{"compound": "(100)-oriented tetragonal LiSr2RuO6 surface", "space_group": "I4/m", "system": "d_slab = 5.4 Å", "method": "r2SCAN", "electron affinity [eV]": 4.7}
{"compound": "(100)-oriented tetragonal BaNiZnAs2 surface", "space_group": "I-4m2", "system": "d_slab = 4.1 Å", "method": "vdW-DF3-opt1", "remark": "doubtful: it includes the strain energy of another functional's geometry", "surface energy σ [J/m²]": 0.8}
{"compound": "trigonal Al5BN3As3", "space_group": "P3m1", "system": "neutral aluminum vacancy (VAl) (site 5 of 5), cell size N_atoms = 48", "method": "r2SCAN", "remark": "doubtful: the result may have an error that comes from the set-up or the analysis", "average nearest-neighbor outward relaxation at the defect site [Å]": 0.177}
{"compound": "Rb2GeClBr3", "space_group": "Immm", "system": "(100) surface, 12.9 Å film", "method": "HSE06", "surface energy σ [J/m²]": 0.1}
{"compound": "cubic Ca12Sn3SiO4", "space_group": "Im-3m", "method": "r2SCAN", "optical absorption threshold at 10 per micron [eV]": 0.447, "R at 589 nm [%]": 28.18, "n at 589 nm": 2.994, "extinction coefficient κ (λ = 589 nm)": 0.850, "n at 193 nm": 1.019, "extinction coefficient κ (λ = 193 nm)": 1.587}
{"compound": "rhombohedral FeCo2NiSe6", "space_group": "R3", "method": "TASK", "D(E) averaged from about 0.4 eV below to about 0.4 eV above EF [states/eV per atom]": 0.546}
{"compound": "(11-20)-oriented hexagonal MgCN2 surface", "space_group": "P6_3/mmc", "system": "d_slab = 4.9 Å", "method": "HSEsol", "calculated lowest direct band-gap energy E_dir [eV]": 4.026}
{"compound": "In3Al2As5", "space_group": "I-4m2", "system": "neutral As vacancy (next to 4 In), 30-atom cell", "method": "LDA", "calculated maximum bandgap in the neighbourhood of the Fermi energy [eV]": 0.247, "calculated HOMO-LUMO gap [eV]": 0.000}
{"compound": "Hg3STe2", "space_group": "Cmc21", "system": "(010) surface, 11.5 Å film", "method": "HSE06", "electron affinity [eV]": 4.4}
{"compound": "(11-20)-oriented rhombohedral Rb4PtAs2 surface", "space_group": "R-3m", "system": "d_slab = 5.8 Å", "method": "PBEsol", "surface energy σ [J/m²]": 0.2}
{"compound": "tetragonal ordered In0.25Al0.75P", "space_group": "P-4m2", "system": "tin substitutional on indium (SnIn), 1/4 substitution", "method": "PBEsol", "calculated maximum bandgap in the neighbourhood of the Fermi energy [eV]": 1.399, "calculated HOMO-LUMO gap [eV]": 0.000}
{"compound": "rhombohedral KTiS2", "space_group": "R3m", "method": "r²SCAN+D3(BJ)", "D(E) averaged from about 0.2 eV below to about 0.2 eV above EF [states/eV per atom]": 0.705, "avg. Fermi velocity vF [10⁵ m/s]": 2.796}